Computed values

When orthorhombic Mn2WGe [Pmmm] is calculated with r2SCAN, the E_f is 0.06 eV atom⁻¹.